CrMoS4 (P-6m2, hexagonal) was studied in r²SCAN+rVV10, where its ratio of bulk to shear moduli (K/G) equals 1.66, its vl equals 4.50 km s⁻¹, its transverse elastic wave velocity vt equals 2.61 km s⁻¹, its Debye velocity equals 2.89 km s⁻¹, its θD equals 331 K and its minimum lattice thermal conductivity equals 0.80 W/(m·K).
Within r2SCAN, In2Nb5Ti4 (C2/m, monoclinic) (remark: metallic, and in good metals electrons carry most of the heat) is found to have a ratio of bulk to shear moduli (K/G) of 3.05, a vl of 5.11 km s⁻¹, a transverse elastic wave velocity vt of 2.44 km s⁻¹, a Debye velocity of 2.74 km s⁻¹, a θD of 311 K and a minimum lattice thermal conductivity of 0.80 W/(m·K).
Within r2SCAN, CSb3Ti5 (P6_3/mcm, hexagonal) (remark: metallic, and in good metals electrons carry most of the heat) is found to have a ratio of bulk to shear moduli (K/G) of 1.83, a vl of 5.46 km s⁻¹, a transverse elastic wave velocity vt of 3.07 km s⁻¹, a Debye velocity of 3.42 km s⁻¹, a θD of 397 K and a minimum lattice thermal conductivity of 0.98 W/(m·K).
Within r2SCAN, LaMg3Rh (P2_1/m, monoclinic) (remark: metallic, and in good metals electrons carry most of the heat) is found to have a ratio of bulk to shear moduli (K/G) of 2.47, a vl of 4.09 km s⁻¹, a transverse elastic wave velocity vt of 2.10 km s⁻¹, a Debye velocity of 2.35 km s⁻¹, a θD of 245 K and a minimum lattice thermal conductivity of 0.56 W/(m·K).
Within r²SCAN+rVV10, Pd5InSe2 (I4/mmm) (remark: metallic, and in good metals electrons carry most of the heat) is found to have a ratio of bulk to shear moduli (K/G) of 1.97, a vl of 3.30 km s⁻¹, a transverse elastic wave velocity vt of 1.81 km s⁻¹, a Debye velocity of 2.02 km s⁻¹, a θD of 229 K and a minimum lattice thermal conductivity of 0.56 W/(m·K).
InMg4Y5 (P4/mmm, tetragonal) was studied in r2SCAN (remark: metallic, and in good metals electrons carry most of the heat), where its ratio of bulk to shear moduli (K/G) equals 1.57, its vl equals 4.70 km s⁻¹, its transverse elastic wave velocity vt equals 2.76 km s⁻¹, its Debye velocity equals 3.06 km s⁻¹, its θD equals 302 K and its minimum lattice thermal conductivity equals 0.63 W/(m·K).
Within r2SCAN, Hf4O12Pd3Sr (Im-3, cubic) is found to have a ratio of bulk to shear moduli (K/G) of 2.18, a vl of 6.23 km s⁻¹, a transverse elastic wave velocity vt of 3.33 km s⁻¹, a Debye velocity of 3.72 km s⁻¹, a θD of 482 K and a minimum lattice thermal conductivity of 1.4 W/(m·K).
Within r²SCAN+U, MnGeO3 (C2/c) is found to have a ratio of bulk to shear moduli (K/G) of 2.28, a vl of 6.12 km s⁻¹, a transverse elastic wave velocity vt of 3.22 km s⁻¹, a Debye velocity of 3.60 km s⁻¹, a θD of 469 K and a minimum lattice thermal conductivity of 1.3 W/(m·K). Experiment gives MnGeO3 (ilmenite structure, R-3) a longitudinal speed of sound of 6.96 km/s (polycrystal) and a transverse speed of sound of 3.61 km/s (polycrystal). Experiment gives MnGeO3 (orthopyroxene (enstatite type), Pbca) a Debye temperature of 230 K (calorimetric, from heat capacity between 15.6 and 29 K).
AgCoTi4 (P4/mmm, tetragonal) was studied in r2SCAN (remark: metallic, and in good metals electrons carry most of the heat), where its ratio of bulk to shear moduli (K/G) equals 2.00, its vl equals 5.86 km s⁻¹, its transverse elastic wave velocity vt equals 3.21 km s⁻¹, its Debye velocity equals 3.58 km s⁻¹, its θD equals 425 K and its minimum lattice thermal conductivity equals 1.1 W/(m·K).
GaNa3P4Sr3 (P6_3mc, hexagonal) was studied in r²SCAN+rVV10, where its ratio of bulk to shear moduli (K/G) equals 1.57, its vl equals 4.96 km s⁻¹, its transverse elastic wave velocity vt equals 2.91 km s⁻¹, its Debye velocity equals 3.22 km s⁻¹, its θD equals 327 K and its minimum lattice thermal conductivity equals 0.70 W/(m·K).
Within r2SCAN, Ba2NP2Ru2 (C2/m, monoclinic) (remark: metallic, and in good metals electrons carry most of the heat) is found to have a ratio of bulk to shear moduli (K/G) of 1.84, a vl of 4.76 km s⁻¹, a transverse elastic wave velocity vt of 2.67 km s⁻¹, a Debye velocity of 2.97 km s⁻¹, a θD of 323 K and a minimum lattice thermal conductivity of 0.75 W/(m·K).
Within r²SCAN+U, defect pyrochlore CsF6Fe2 (Pnma, orthorhombic) is found to have a ratio of bulk to shear moduli (K/G) of 1.56, a vl of 4.22 km s⁻¹, a transverse elastic wave velocity vt of 2.48 km s⁻¹, a Debye velocity of 2.75 km s⁻¹, a θD of 328 K and a minimum lattice thermal conductivity of 0.82 W/(m·K).
Within r2SCAN, RhYZn11 (C2/m, monoclinic) (remark: metallic, and in good metals electrons carry most of the heat) is found to have a ratio of bulk to shear moduli (K/G) of 2.08, a vl of 4.68 km s⁻¹, a transverse elastic wave velocity vt of 2.53 km s⁻¹, a Debye velocity of 2.83 km s⁻¹, a θD of 340 K and a minimum lattice thermal conductivity of 0.89 W/(m·K).
Within r2SCAN, Zr10Si7 (P-31m) (remark: metallic, and in good metals electrons carry most of the heat) is found to have a ratio of bulk to shear moduli (K/G) of 1.60, a vl of 6.55 km s⁻¹, a transverse elastic wave velocity vt of 3.82 km s⁻¹, a Debye velocity of 4.24 km s⁻¹, a θD of 473 K and a minimum lattice thermal conductivity of 1.1 W/(m·K).
Fe2GdSi2 (I4/mmm, tetragonal) was studied in r2SCAN (remark: metallic, and in good metals electrons carry most of the heat), where its ratio of bulk to shear moduli (K/G) equals 1.69, its vl equals 5.74 km s⁻¹, its transverse elastic wave velocity vt equals 3.30 km s⁻¹, its Debye velocity equals 3.67 km s⁻¹, its θD equals 435 K and its minimum lattice thermal conductivity equals 1.1 W/(m·K).
Within r2SCAN, AlLaPt (Pnma, orthorhombic) (remark: metallic, and in good metals electrons carry most of the heat) is found to have a ratio of bulk to shear moduli (K/G) of 3.27, a vl of 3.87 km s⁻¹, a transverse elastic wave velocity vt of 1.80 km s⁻¹, a Debye velocity of 2.03 km s⁻¹, a θD of 216 K and a minimum lattice thermal conductivity of 0.53 W/(m·K).
Within r²SCAN+U, Ni2O7Y2 (Fd-3m, cubic) is found to have a ratio of bulk to shear moduli (K/G) of 1.77, a vl of 7.95 km s⁻¹, a transverse elastic wave velocity vt of 4.52 km s⁻¹, a Debye velocity of 5.02 km s⁻¹, a θD of 678 K and a minimum lattice thermal conductivity of 1.9 W/(m·K).
H2Rb4S (I4_1/amd, tetragonal) was studied in r²SCAN+rVV10, where its ratio of bulk to shear moduli (K/G) equals 1.83, its vl equals 3.07 km s⁻¹, its transverse elastic wave velocity vt equals 1.73 km s⁻¹, its Debye velocity equals 1.92 km s⁻¹, its θD equals 180 K and its minimum lattice thermal conductivity equals 0.36 W/(m·K).
RbCu4Se3 (P4/mmm) was studied in r2SCAN (remark: metallic, and in good metals electrons carry most of the heat), where its ratio of bulk to shear moduli (K/G) equals 2.61, its vl equals 3.37 km s⁻¹, its transverse elastic wave velocity vt equals 1.70 km s⁻¹, its Debye velocity equals 1.90 km s⁻¹, its θD equals 208 K and its minimum lattice thermal conductivity equals 0.51 W/(m·K).
Ag2RuSc8 (C2/m, monoclinic) was studied in r2SCAN (remark: metallic, and in good metals electrons carry most of the heat), where its ratio of bulk to shear moduli (K/G) equals 2.16, its vl equals 5.16 km s⁻¹, its transverse elastic wave velocity vt equals 2.76 km s⁻¹, its Debye velocity equals 3.08 km s⁻¹, its θD equals 330 K and its minimum lattice thermal conductivity equals 0.77 W/(m·K).
Within r2SCAN, AuSb5Ti10 (I422, tetragonal) (remark: metallic, and in good metals electrons carry most of the heat) is found to have a ratio of bulk to shear moduli (K/G) of 1.94, a vl of 5.50 km s⁻¹, a transverse elastic wave velocity vt of 3.04 km s⁻¹, a Debye velocity of 3.39 km s⁻¹, a θD of 382 K and a minimum lattice thermal conductivity of 0.93 W/(m·K).
Within r²SCAN+rVV10, CsRbS3Sn (C2/m, monoclinic) is found to have a ratio of bulk to shear moduli (K/G) of 2.56, a vl of 2.80 km s⁻¹, a transverse elastic wave velocity vt of 1.42 km s⁻¹, a Debye velocity of 1.59 km s⁻¹, a θD of 147 K and a minimum lattice thermal conductivity of 0.30 W/(m·K).
Within r2SCAN, Fe2Pd3Pt (Cmmm, orthorhombic) (remark: metallic, and in good metals electrons carry most of the heat) is found to have a ratio of bulk to shear moduli (K/G) of 2.77, a vl of 4.85 km s⁻¹, a transverse elastic wave velocity vt of 2.40 km s⁻¹, a Debye velocity of 2.69 km s⁻¹, a θD of 330 K and a minimum lattice thermal conductivity of 0.91 W/(m·K).
AgCoSc2Sn2 (P3m1, trigonal) was studied in r2SCAN (remark: metallic, and in good metals electrons carry most of the heat), where its ratio of bulk to shear moduli (K/G) equals 1.87, its vl equals 4.54 km s⁻¹, its transverse elastic wave velocity vt equals 2.54 km s⁻¹, its Debye velocity equals 2.82 km s⁻¹, its θD equals 309 K and its minimum lattice thermal conductivity equals 0.72 W/(m·K).